[r2SCAN+rVV10] unsupported 6-cation-layer HfO2 (100) slab cleaved from the monoclinic P21/c phase, under +3% biaxial strain, clean surfaces (remark: not checked against measurements): effective coordination number in cation layer 1 (counted from the surface, mean of both faces) = 4.9, effective coordination number in cation layer 2 (counted from the surface, mean of both faces) = 6.5, effective coordination number in cation layer 3 (counted from the surface, mean of both faces) = 6.6
[r2SCAN+rVV10] unsupported 5-cation-layer Hf0.5Zr0.5O2 (111) slab cleaved from the monoclinic P21/c phase, Hf and Zr on alternating planes, each surface covered with 5 H2O per 49 Å² cell (remark: not checked against measurements; some molecules are loosely bound and turn easily; sensitive to the arrangement of H): effective coordination number in cation layer 1 (counted from the face with the higher vacuum level) = 6.7, effective coordination number in cation layer 2 (counted from the face with the higher vacuum level) = 6.7, effective coordination number in cation layer 3 (counted from the face with the higher vacuum level) = 6.7, effective coordination number in cation layer 4 (counted from the face with the higher vacuum level) = 6.7, effective coordination number in cation layer 5 (counted from the face with the higher vacuum level) = 6.8